Calculations on ThCo2GaGe (thorium cobalt gallium germanide) in P4/nmm, #129 with DFT-r2SCAN yield an average volume per atom of 16.7 Å³/atom.

With RPBE, we obtain for the (0001) surface of YCu2P2 in P-3m1 an E_ads(H) from RPBE of -0.02 eV, a DFT-RPBE CH3 adsorption energy of 0.73 eV and a ΔE_H* − ΔE_CH3* from RPBE of -0.75 eV.

With DFT-r2SCAN, we obtain for K3W2Co4As6 (potassium tungsten cobalt arsenide) in I-4m2, #119 a heat of formation of -0.29 eV/atom.

Calculations on wolframite-type scandium niobate with DFT-r2SCAN yield a magnetic moment of 0.00 μB per atom.

Calculations on the (130) surface of BaPdH in Cmcm with DFT-r2SCAN yield a surface energy σ of 0.43 J/m².

Calculations on 15R-zinc sulphide with DFT-HSE06 yield a heat of formation of -0.97 eV/atom. Measurements on ZnS (phase not stated) find a formation enthalpy of -48.5 kcal/mol (298 K).

Calculations on Si with 28% Ge, doped with 10^19.5 cm⁻³ Ga, grown at 700 °C with our DFT code (r2SCAN) (remark: an upper limit) yield a log₁₀(compensating charge density/cm⁻³) of 12.

With r2SCAN+rVV10, we obtain for intermetallic LiRe2Al3 in P4/mmm, #123 a magnetic moment of 0.11 μB per atom.

With VASP (PBEsol with hybrid band edges), we obtain for a crystal of InP grown at anion share 0.7 and a temperature of 600 °C, with magnesium doping of 10^15.4 per cm³ a log₁₀(p/cm⁻³) of 15.40, a thermal ionisation energy of the acceptor of 0.0331 eV, a log₁₀(compensating charge density/cm⁻³) of 12.7 and a solute supersaturation Δμ of -0.514 eV.

Calculations on indium vanadate-V with r2SCAN+rVV10 yield a magnetic moment of 0.00 μB per atom.

Calculations on intermetallic Cu2Al in Fddd, #70 with DFT-r2SCAN yield an average volume per atom of 12.4 Å³/atom.

Calculations on LiGaGe (lithium gallium germanide) in F-43m, #216 with r2SCAN+rVV10 yield a computed Eg of 0.26 eV.

Calculations on the (010) surface of RbOH in Cmc21 with r2SCAN+rVV10 yield a surface energy σ of 0.22 J/m².

Calculations on the HfN-gated stack (high-k: 2.5 nm HfO2, IL: 0.5 nm SiO2) incorporating 3 C (O plane) and 2 W (contact plane) with DFT-PBE yield a work of separation of 8.22 J/m².

With DFT-r2SCAN, we obtain for tantalum(IV) sulfide in P63/mmc, #194 (spin-paired calculation) a computed Eg of 0.00 eV.

With RPBE, we obtain for a (0 0 1) slab of ThFe2Ge2 (thorium iron germanide) in I4/mmm, #139 an E_ads(C) from RPBE of 3.03 eV, an E_ads(O) from RPBE of -1.80 eV and a carbon adsorption energy minus oxygen adsorption energy calculated with the RPBE functional of 4.83 eV.